Computed values

AlInB4N2Sb4 in Cm / PBEsol / energy of mixing from AlB2NSb2 and InB2NSb2 in the P3m1 structure: -14.52 meV/atom